Computed values

1. P63mc CdSe(10-10) on R-3c Al2O3(0001): r2SCAN+rVV10 with HSE06 band edges valence band step from Al₂O₃ to CdSe 3.19 eV, conduction band step from Al₂O₃ to CdSe -3.54 eV
2. orthorhombic Ba₂ZnSb₂ (010) on a cubic BAs (110) substrate: r2SCAN+rVV10 work of interfacial separation 0.62 J/m², minimum interfacial distance 2.57 Å, potential step due to the interface dipole -1.95 eV
3. α-MoB (001) on top of rhombohedral SrNiF₆ (112̄0): r2SCAN+rVV10 with HSE06 band edges (remark: this method failed a lab check: a barrier's change between two metals on one substrate) Ec − EF at the interface 0.53 eV, EF − Ev at the interface 3.30 eV
4. monolayer WSe₂ on an Y (101̄0) electrode: r2SCAN+rVV10 Wad (unrelaxed) 2.042 J/m², interlayer spacing at the contact 2.084 Å, WF of the contact 3.492 eV, sheet-induced vacuum level shift 1.031 eV
5. film of NiAs on 3C-SiC (110): r2SCAN with HSE06 band edges (remark: this method failed its lab check) Ec − EF at the interface 0.63 eV, EF − Ev at the interface 1.59 eV
6. film of Ru₂Si on Si (110), with interfacial Zn: r2SCAN with HSE06 band edges (remark: this method failed its lab check) Ec − EF at the interface 0.61 eV, EF − Ev at the interface 0.51 eV
7. Pm-3m ScF3(100) on Pm-3m SrTiO3(100): r2SCAN+rVV10 work of interfacial separation 1.60 J/m², minimum interfacial distance 2.22 Å, potential step due to the interface dipole 2.93 eV
8. cubic BAs (110) on a monoclinic HfSe₃ (001) substrate: r2SCAN+rVV10 with HSE06 band edges valence band step from HfSe₃ to BAs 0.25 eV, conduction band step from HfSe₃ to BAs 1.18 eV
9. P-4m2 Si3Ge(112) [diamond structure (110)] on I-42d ZnGeAs2(110): r2SCAN+rVV10 work of separation (WoS) 2.36 J/m², minimum distance across the interface 2.36 Å, interface dipole barrier 0.12 eV
10. Imma Zn2SnO4(101) [spinel (111)] on I-42d MgSiAs2(100): r2SCAN+rVV10 with HSE06 band edges valence band step from MgSiAs₂ to Zn₂SnO₄ -2.59 eV, conduction band step from MgSiAs₂ to Zn₂SnO₄ -1.53 eV
11. largely disordered Zr₃Ni gate on a-HfO₂: DFT (r2SCAN) (remark: a learned potential made the glass; this method failed its lab check) eWF 3.730 eV
12. CaTa gate on a-HfO₂: r2SCAN with HSE06 band edges (remark: a learned potential made the glass; doubtful) EF − Ev at the interface 4.549 eV